First-principles data

We ran r2SCAN meta-GGA on YZrSCl2 (C2/m) and found that its crystallographic density D_x is 3.95 g/cm3, its ΔE vs. competing phases is 234 meV atom⁻¹ and its energy of cohesion is 5.04 eV per atom. When Na2LiBi (R3m) is calculated with r2SCAN+rVV10, the crystallographic density D_x is 4.40 g/cm3 and the energy of cohesion is 2.09 eV per atom.